- barium strontium magnesium oxide (Ba₂₄Sr₁₁MgO₃₆) (Pm), (012) surface plane: DFT (r2SCAN) surface energy 0.60 J/m²
- (201̄)-oriented Cu₃AsSe₃S surface (Cm): DFT (r2SCAN) surface energy 0.31 J/m²